{"formula": "surface reaction cyclo[C(C(C)(CH2))CH(O)CHC(C)CHCH](a) → cyclo[C(C(C)(CH2))CH(O)CC(C)CHCH](a) + H(a) on the Ru(0001) facet", "xc": "rev-vdW-DF2", "C-H distance in the transition state (breaking bond) [Å]": 1.75, "magnitude of the transition state's imaginary frequency (rigid slab) [cm-1]": 872, "net Bader charge on the adsorbate in the transition state [e]": -1.93, "zero-point correction to the forward barrier [eV]": -0.20}